Calculated properties

Formula & System & Functional & Remark & Result \\
\hline
amorphous indium tin oxide (In:Sn = 9:1 in atomic ratio) with interstitial hydrogen & sample #2 (153 atoms), Fermi level at the CBM, relative to ½H$_{2}$ & HISS & a learned potential made the glass; not checked against measurements & lowest defect formation energy over all sites, charge state +1 -1.28 eV; formation energy E$_{f}$ at the most favorable site for charge -1, with the -1 state restricted to the hydride 0.54 eV; ΔE$_{f}$ of OH adjacent to two trapped electrons at its lowest-energy site (q = -1) 0.37 eV \\
H interstitial in amorphous In-Ga-Zn-O (In:Ga:Zn = 1:1:2) & sample #7 (162 atoms), Fermi level at the CBM, relative to ½H$_{2}$ & HISS & a learned potential made the glass; not checked against measurements & lowest defect formation energy over all sites, charge state +1 -0.62 eV \\
amorphous indium zinc oxide (In:Zn = 2:1 in atomic ratio) with interstitial hydrogen & sample #5 (168 atoms), Fermi level at the CBM, relative to ½H$_{2}$ & HISS & a learned potential made the glass; not checked against measurements; includes a lasting rearrangement of the glass & ΔE$_{f}$ of OH adjacent to two trapped electrons at its lowest-energy site (q = -1) 0.28 eV \\
H interstitial in amorphous In-Sn-Zn-O (In:Sn:Zn = 1:1:1) & sample #1 (150 atoms), Fermi level at the CBM, relative to ½H$_{2}$ & HSE06 & a learned potential made the glass; not checked against measurements & lowest defect formation energy over all sites, charge state +1 -1.67 eV; formation energy E$_{f}$ at the most favorable site for charge -1, with the -1 state restricted to the hydride 1.12 eV \\
H interstitial in amorphous In-Si-Zn-O (In:Si:Zn = 3:1:2) & sample #2 (145 atoms), Fermi level at the CBM, relative to ½H$_{2}$ & r2SCAN & a learned potential made the glass; not checked against measurements; includes a lasting rearrangement of the glass & ΔE$_{f}$ of OH adjacent to two trapped electrons at its lowest-energy site (q = -1) 0.38 eV \\
amorphous indium zinc oxide (In:Zn = 1:2 in atomic ratio) with interstitial hydrogen & sample #6 (156 atoms), Fermi level at the CBM, relative to ½H$_{2}$ & HISS & a learned potential made the glass; not checked against measurements; includes a lasting rearrangement of the glass & ΔE$_{f}$ of OH adjacent to two trapped electrons at its lowest-energy site (q = -1) 0.37 eV \\
amorphous indium silicon oxide (In:Si = 14:1 in atomic ratio) with interstitial hydrogen & sample #3 (152 atoms), Fermi level at the CBM, relative to ½H$_{2}$ & HSE06 (relaxed in HSE06) & a learned potential made the glass; not checked against measurements & lowest defect formation energy over all sites, charge state +1 -1.56 eV; formation energy E$_{f}$ at the most favorable site for charge -1, with the -1 state restricted to the hydride 0.57 eV \\
amorphous indium tin oxide (In:Sn = 5:1 in atomic ratio) with interstitial hydrogen & mean over samples, E$_{F}$ = E$_{CBM}$, vs. ½H$_{2}$ & HSE06 & a learned potential made the glass; not checked against measurements & lowest defect formation energy over all sites, charge state +1 -1.79 eV; formation energy E$_{f}$ at the most favorable site for charge -1, with the -1 state restricted to the hydride 1.15 eV \\
H at an interstitial site in a-SnO$_{2}$ & sample #3 (156 atoms), Fermi level at the CBM, relative to ½H$_{2}$ & HSE06 & a learned potential made the glass; not checked against measurements; includes a lasting rearrangement of the glass & ΔE$_{f}$ of OH adjacent to two trapped electrons at its lowest-energy site (q = -1) -0.01 eV \\
interstitial H in amorphous In-Ga-Sn oxide (In:Ga:Sn = 4:1:1) & 155-atom sample no. 2, Fermi level at the conduction band minimum, against ½H2 & HISS & a learned potential made the glass; not checked against measurements & lowest defect formation energy over all sites, charge state +1 -1.23 eV; formation energy E$_{f}$ at the most favorable site for charge -1, with the -1 state restricted to the hydride 0.29 eV \\
O vacancy in amorphous In–Ga–O with a cation ratio In:Ga of 1:1 & sample #4 (180 atoms), Fermi level at the CBM, relative to ½O$_{2}$ & HISS & a learned potential made the glass; not checked against measurements & lowest defect formation energy over all sites, charge state +2 2.78 eV \\
H interstitial in amorphous In-W-Zn-O (In:W:Zn = 3:1:2) & sample #5 (155 atoms), Fermi level at the CBM, relative to ½H$_{2}$ & HSE06 & a learned potential made the glass; not checked against measurements & lowest defect formation energy over all sites, charge state +1 -0.58 eV; formation energy E$_{f}$ at the most favorable site for charge -1, with the -1 state restricted to the hydride 0.01 eV \\
H interstitial in amorphous In-Sn-Zn-O (In:Sn:Zn = 3:1:2) & sample #6 (145 atoms), Fermi level at the CBM, relative to ½H$_{2}$ & HSE06 (relaxed in HSE06) & a learned potential made the glass; not checked against measurements & lowest defect formation energy over all sites, charge state +1 -1.21 eV; formation energy E$_{f}$ at the most favorable site for charge -1, with the -1 state restricted to the hydride 0.96 eV \\